Task: estimate the r²SCAN result for an O atom (bonded to 2 Ga and 1 Zn; 3.31 Å from the defect) at interstitial H (charge -1; as a hydroxyl; nearest metals Zn at 2.4 Å, Zn at 2.5 Å, Ga at 2.6 Å, Ga at 2.8 Å and Zn at 3.0 Å) in amorphous ternary oxide containing gallium and zinc in a mole ratio of 1 to 1 (remark: such values missed their lab check; a learned potential made the glass; metals trap two of the electrons; includes a lasting rearrangement of the glass).
Answer: NQCC C_Q for ¹⁷O 4.77 MHz and quadrupolar asymmetry parameter ηQ 0.60

Q: What does r²SCAN give for an O atom (bonded to 3 Ga; 3.72 Å from the defect) at an O vacancy (charge 0; the missing O was bonded to 3 Ga; nearest metals Ga at 1.4 Å, Ga at 1.5 Å, Ga at 2.3 Å, Ga at 3.3 Å and Ga at 3.3 Å) in glassy Ga2O3 (remark: not checked against measurements; a learned potential made the glass; with the core hole its sign may differ)?
A: The O 1s XPS binding energy shift (initial-state approximation) referenced to the mean of all O sites in the defect-free film is -0.36 eV and the defect-induced initial-state shift in the O 1s binding energy of the same atom is -0.62 eV.